DFT-r2SCAN gives orthorhombic La3Cu9Zn2 (space group Immm, #71) a lanthanum 5d density of states at the Fermi energy per eV per lanthanum atom of 0.86, a lanthanum 4f density of states at the Fermi energy per eV per lanthanum atom of 0.11, a copper 3d density of states at the Fermi energy per eV per copper atom of 0.071 and a zinc 3d density of states at the Fermi energy per eV per zinc atom of 0.008.

DFT-r2SCAN predicts that orthorhombic La3Rh2Zn2Si4 (space group Immm, #71) has a lanthanum 5d density of states at the Fermi energy per eV per lanthanum atom of 0.56, a lanthanum 4f density of states at the Fermi energy per eV per lanthanum atom of 0.095, a rhodium 4d density of states at the Fermi energy per eV per rhodium atom of 0.56, a zinc 3d density of states at the Fermi energy per eV per zinc atom of 0.011 and a silicon 3p density of states at the Fermi energy per eV per silicon atom of 0.47.

DFT-r2SCAN gives HfZr7 (space group Immm) a hafnium 5d density of states at the Fermi energy per eV per hafnium atom of 1.04 and a zirconium 4d density of states at the Fermi energy per eV per zirconium atom of 0.86.

DFT-r2SCAN gives tetragonal Ni6Zn2CN (space group P4/mmm, #123) a nickel 3d density of states at the Fermi energy per eV per nickel atom of 0.69, a zinc 3d density of states at the Fermi energy per eV per zinc atom of 0.003, a carbon 2p density of states at the Fermi energy per eV per carbon atom of 0.33 and a nitrogen 2p density of states at the Fermi energy per eV per nitrogen atom of 0.31.

DFT-r2SCAN predicts that cubic TaH2 (space group Fm-3m, #225) has a tantalum 5d density of states at the Fermi energy per eV per tantalum atom of 0.95 and a hydrogen 1s density of states at the Fermi energy per eV per hydrogen atom of 0.007.

DFT-r2SCAN gives orthorhombic ordered Hf0.25Zr0.75 (space group Pmmn, #59) a hafnium 5d density of states at the Fermi energy per eV per hafnium atom of 0.60 and a zirconium 4d density of states at the Fermi energy per eV per zirconium atom of 0.67.

DFT-r2SCAN predicts that orthorhombic Sr3In2Ge2 (space group Immm, #71) has a strontium 4d density of states at the Fermi energy per eV per strontium atom of 0.31, an indium 5s density of states at the Fermi energy per eV per indium atom of 0.033, an indium 5p density of states at the Fermi energy per eV per indium atom of 0.22, a germanium 4s density of states at the Fermi energy per eV per germanium atom of 0.002 and a germanium 4p density of states at the Fermi energy per eV per germanium atom of 0.16.

DFT-r2SCAN predicts that monoclinic BiTiSe2 (space group P2/c, #13) has a bismuth 6s density of states at the Fermi energy per eV per bismuth atom of 0.027, a bismuth 6p density of states at the Fermi energy per eV per bismuth atom of 0.57, a titanium 3d density of states at the Fermi energy per eV per titanium atom of 1.13 and a selenium 4p density of states at the Fermi energy per eV per selenium atom of 0.096.

DFT-r2SCAN predicts that rhombohedral ordered Hf0.75Zr0.25Mn2 (space group R3m, #160) has a hafnium 5d density of states at the Fermi energy per eV per hafnium atom of 0.64, a zirconium 4d density of states at the Fermi energy per eV per zirconium atom of 0.70 and a manganese 3d density of states at the Fermi energy per eV per manganese atom of 0.44.

DFT-r2SCAN gives tetragonal Ti2MoNi (space group P4/mmm, #123) a titanium 3d density of states at the Fermi energy per eV per titanium atom of 0.80, a molybdenum 4d density of states at the Fermi energy per eV per molybdenum atom of 0.93 and a nickel 3d density of states at the Fermi energy per eV per nickel atom of 0.43.

DFT-r2SCAN gives orthorhombic YCoSn (space group Pnma, #62) an yttrium 4d density of states at the Fermi energy per eV per yttrium atom of 0.58, a cobalt 3d density of states at the Fermi energy per eV per cobalt atom of 0.71, a tin 5s density of states at the Fermi energy per eV per tin atom of 0.010 and a tin 5p density of states at the Fermi energy per eV per tin atom of 0.18.

DFT-r2SCAN predicts that RhPt3B2 (space group Pm) has a rhodium 4d density of states at the Fermi energy per eV per rhodium atom of 0.50, a platinum 5d density of states at the Fermi energy per eV per platinum atom of 0.25 and a boron 2p density of states at the Fermi energy per eV per boron atom of 0.11.